Calculated properties

Within r2SCAN, monoclinic ZrHf2S6 (Cm, no. 8) (uniaxial ε_[100] = +2%, ε⊥ = 0) is found to have a lowest optical-branch frequency at the BZ center (negative for an imaginary mode) of 60.91 cm-1, a direction-averaged optical dielectric constant of 8.493 and a directionally averaged long-wavelength refractive index of 2.914.
tetragonal GaBAs2 (P-4m2, no. 115) (P = 3 GPa) was studied in PBEsol (remark: doubtful: two programs disagree under PBEsol), where its lattice thermal conductivity parallel to c (300 K) equals 48.73 W/m-K.
NbMo2CrO6 (R3) (on the lattice of VMo2CrO6) was studied in PBEsol (remark: doubtful; without LO-TO splitting), where its ω_max(Γ) equals 746 cm-1.
Within Stillinger-Weber (force field), Cd3HgZn2Se6 (Cm) is found to have an incompressibility of 58 GPa.
YCoAl2 (Cmcm) (+0.5% uniaxial strain along [100]) was studied in HSE06, where its V/N equals 18 Å³ per atom.
trigonal Al2InSc3N6 (P-3m1, no. 164) (fixed Sc3GaAl2N6 cell) was studied in HSE06, where its calculated band-gap energy equals 2.2 eV.
trigonal Nb2BaF6 (P-31m, no. 162) was studied in PBEsol (remark: doubtful: the gap is so narrow that the bands may be inverted), where its CBM effective mass equals 0.15 m0.
Within PET-OMat-S (machine-learned potential), cubic W5Cr3 (Im-3m, no. 229) (remark: without LO-TO splitting) is found to have an ω_max(Γ) of 288 cm-1.
Within HISS, PdAg3Zn4 (P4/mmm) is found to have a calculated band-gap energy of 0.0 eV.
orthorhombic V3WC4 (Amm2, no. 38) (fixed WSi3C4 cell) was studied in TM, where its density of electronic states g(E) within roughly 0.2 eV on either side of the Fermi level equals 0.673 states/eV per atom.
SnGeS4 (I-4) was studied in r2SCAN, where its calculated minimum direct band gap equals 2.592 eV.
Within HSE06, K2CdSiSe4 (I-42m) is found to have a calculated band-gap energy of 1.8 eV.
Within PBEsol, monoclinic Al2GaN2As (P21, no. 4) is found to have a polycrystalline transverse sound velocity of 4.014 km s⁻¹ and a Debye characteristic temperature from elastic data of 555.3 K.
Within HSE06, orthorhombic Sr4SiGeO8 (F222, no. 22) (+1.5% [100]/[001] shear strain) is found to have a mean nearest-neighbour distance of 1.924 Å, a shortest O–X distance (X in the first shell) of 1.647 Å and a distance from oxygen to the furthest atom in its first coordination sphere of 1.759 Å.
Within r2SCAN, 1T-TiSe2 (P-3m1, no. 164) is found to have a density of electronic states g(E) within roughly 0.2 eV on either side of the Fermi level of 0.232 states/eV per atom and a mean magnitude of the group velocity on the Fermi surface of 3.264 10⁵ m/s.
BaNi3Ag2 (P6/mmm) (on the lattice of BaPt3Ag2) was studied in WC, where its density of electronic states g(E) within roughly 0.2 eV on either side of the Fermi level equals 1.145 states/eV per atom, its spin polarization near EF equals -49.24 % and its maximum atom-resolved spin moment equals 0.234 Bohr magnetons.
Within HISS, orthorhombic CdZnPt4Sc2 (Cmmm, no. 65) is found to have a V/N of 16 Å³ per atom.
Within HSE06, cubic PbZr3Ba4O12 (Im-3m, no. 229) (+0.8% axial strain in the [111] direction) is found to have a calculated band-gap energy of 3.9 eV.
Within MVS, orthorhombic Ta5Sc (Cmmm, no. 65) is found to have a density of electronic states g(E) within roughly 0.2 eV on either side of the Fermi level of 1.327 states/eV per atom.
Within PET-OMAD-S (machine-learned potential), monoclinic Al3InN3As (Pm, no. 6) (remark: without LO-TO splitting) is found to have an ω_max(Γ) of 706 cm-1.
Within PBEsol, MoAl (Cmmm) is found to have a density of electronic states g(E) within roughly 0.2 eV on either side of the Fermi level of 0.571 states/eV per atom, a mean magnitude of the group velocity on the Fermi surface of 6.625 10⁵ m/s, a Hill-averaged shear modulus GH of 84.69 GPa, a Hill Young's modulus EH of 221.2 GPa, a Voigt-Reuss-Hill Poisson ratio ν_VRH of 0.306 and a longitudinal wave velocity of the polycrystalline aggregate of 6.661 km s⁻¹.
Within r2SCAN, orthorhombic AgNiY2 (Amm2, no. 38) (+2.25% [001]/[100] shear strain) is found to have a mean nearest-neighbour distance of 2.853 Å, a shortest Y–X distance (X in the first shell) of 2.931 Å and a distance from yttrium to the furthest atom in its first coordination sphere of 3.051 Å.
orthorhombic CuRu (Amm2, no. 38) was studied in PBEsol, where its V/N equals 12 Å³ per atom.
InAl2P2As (P3m1) was studied in PBEsol, where its formation energy per atom equals -0.4 eV atom⁻¹.